Compound, Symmetry, System, expt., Method, Calculated E_g [eV]
Ga4TeSeS2, P3m1, "+1.5% biaxial strain in the (0001) plane, other dimensions held", -, HSE06@PBE, 0.93
C14 Laves phase Co₂Nb, -, -, "Co2Nb (MgCu2 type, Fd-3m): band gap 0 eV (a metal, no gap)", PW91, 0.00
alpha-cristobalite O₂Si, -, -, O2Si (phase not stated): band gap 8.8 eV (approximate value), HSE06, 7.63
TiOS, F-43m, -, -, HSE06, 0.96